{"formula": "BeOsPb", "sg": "No. 107", "xc": "mBJ", "calculated bandgap energy [eV]": 0.00}
{"formula": "Al5P3As2", "sg": "No. 119", "xc": "LDA", "volume [Å^3/atom]": 20.9}
{"formula": "Pt2CuAl", "sg": "No. 139", "xc": "WC", "remark": "doubtful: it includes the strain energy of another functional's geometry", "heat of formation [eV atom⁻¹]": -0.71}
{"formula": "FePtNi", "sg": "No. 107", "xc": "PBEsol+DMFT", "highest long-lived on-site d-electron moment in the paramagnetic (PM) phase [μB]": 2.476, "maximum short-time (τ = 0) d-shell moment [μB]": 2.739}
{"formula": "Na4H3F", "sg": "No. 139", "xc": "r2SCAN+SOC", "heat of formation [eV atom⁻¹]": -0.95}
{"formula": "RuCoNiAl3", "sg": "P4mm", "case": "+2% biaxial strain in the (110) plane", "xc": "MACE-MPA-0 (machine-learned potential)", "wavenumber of the lowest-lying optical phonon at the Brillouin zone centre (negative if imaginary) [cm^-1]": 108.4}
{"formula": "Rb4Li2BiSb", "sg": "No. 38", "case": "+3% [001] uniaxial strain", "xc": "PET-OMat-S (machine-learned potential)", "volume [Å^3/atom]": 42.0}
{"formula": "InGaAs2O8", "sg": "No. 71", "xc": "HISS", "longitudinal wave velocity of the polycrystalline aggregate [km s⁻¹]": 7.781, "isotropic aggregate VS [km s⁻¹]": 4.298, "Debye temperature ΘD from the average sound velocity [K]": 661.4}
{"formula": "NaAgH3", "sg": "I4/mmm", "xc": "r²SCAN", "calculated bandgap energy [eV]": 0.00}
{"formula": "Al5N2AsSb2", "sg": "No. 160", "xc": "r²SCAN", "wavenumber of the lowest-lying optical phonon at the Brillouin zone centre (negative if imaginary) [cm^-1]": -28.49}
{"formula": "Cr6PdPtN2", "sg": "No. 225", "xc": "PBEsol+DMFT", "highest long-lived on-site d-electron moment in the paramagnetic (PM) phase [μB]": 1.054, "maximum short-time (τ = 0) d-shell moment [μB]": 2.311, "QP mass enhancement": 2.162}
{"formula": "RhCu5", "sg": "No. 65", "case": "[100], [001] shear strain component = +1.8%", "xc": "PET-MAD-S 1.6 (machine-learned potential)", "remark": "without LO-TO splitting", "highest optical phonon frequency at Γ [cm^-1]": 250}